Formula  Space group  System  Functional  Remark  WF [eV]  observed
(153)-oriented cobalt disilicide surface  -  CaF₂ structure, non-reconstructed, cut off-axis from (111), complete Si–Co–Si sandwich atop each terrace, step-edge termination of minimum PBEsol energy midway between the Si-rich and Co-rich limits, fewest neighbors on Si (5), 1 more Si per edge repeat than bulk and terraces account for  RPBE on rescaled PBEsol geometries  not checked against measurements  4.76  -
Ir(111) with Cr in a quarter of its top layer  -  -  RPBE  the added element's arrangement is assumed  5.16  -
Ni2Si  Pnma  (102) surface, outer planes as cut: Si/Si/Si/Ni at depths of 0.0/0.1/0.2/0.4 Å, axes: 5.0 × 3.7 × 7.0 Å  r2SCAN+rVV10//rev-vdW-DF2  not checked against measurements  4.80  Ni2Si (Pnma): work function = 4.94 eV
(10-11)-oriented hexagonal pentatitanium trisilicide surface  No. 193  outer planes as cut: Ti/Si/Ti2/Si at depths of 0.0/0.1/0.7/1.2 Å  optB88-vdW//rev-vdW-DF2  not checked against measurements  3.90  Ti5Si3 (P63/mcm): work function = 3.71 eV
(650)-oriented cubic silver surface  No. 225  unreconstructed (110) vicinal  LDA on rescaled PBEsol geometries  not checked against measurements  4.55  Ag (fcc, Fm-3m): work function = 4.3 eV
Co/Cu(111) surface alloy with 0.25 ML Co in the top layer  -  -  PBEsol  the added element's arrangement is assumed  4.97  -
(210)-oriented cubic rhodium aluminide surface  No. 221  outer planes as cut: Al/Rh/Al/Rh at depths of 0.0/0.7/1.3/2.0 Å  RPBE//rev-vdW-DF2  not checked against measurements  4.03  -
tungsten disilicide  -  crystal surface cut parallel to the (3 2 -1) plane, C11b structure, unreconstructed, vicinal to (110), lowest-energy edge termination in PBEsol at midway chemical potentials, whose least coordinated atom is Si with 5 neighbours, stoichiometric  PBEsol  not checked against measurements  4.52  -